Computed values

## intermetallic TaNb14Rh [P4/mmm, No. 123], neutral V_Nb center (site 4 of 5), 32-atom cell
vdW-DF2 results
DOS near EF (about ±0.4 eV): 1.062 states/eV per atom